vdW-DF-cx gives tetragonal CuN3 (I41/a) a cell volume per atom of 11.7 Å³ per atom.